compound; space group; case; theory; remark; result
ordered MoSe0.5Te1.5; Cm; isolated sheet, 2 layers; v2-sregTM; doubtful; hole mass (harmonic mean over directions) 0.715 m_e
Y4CTe2; P-1; -; r2SCAN; -; density of states within about 0.4 eV of the Fermi level 0.602 states/eV per atom
MnFe3N4; I-42m; -; r2SCAN; -; density of states within about 0.4 eV of the Fermi level 0.714 states/eV per atom
TiTaMoAl; P4mm; (110) surface plane, 9.2 Å film; rev-vdW-DF2; -; work function 5.1 eV